Simulation summary

compound  space group  case  theory  result  experiment
Zn3(PO4)2  C2/c  -  hybrid DFT (HSE06)  calculated smallest direct band-gap energy E_g,dir 5.67 eV; ρ_calc 3.46 g cm⁻³; E_compound − E_competing phases 32 meV/atom  density 3.83 g/cm³ (monoclinic)
Tc5W2Ge2  I4/mmm  -  DFT (PBEsol)  shear modulus μ 106 GPa; Young's modulus 282 GPa  -
SiP  P-3c1  carriers: electrons  HSE06 with spin-orbit coupling where it matters, over all directions  electron band mass 0.37 m_e  -
Al2CuSi2As5  P1  -  DFT (r2SCAN)  calculated energy gap 1.10 eV  -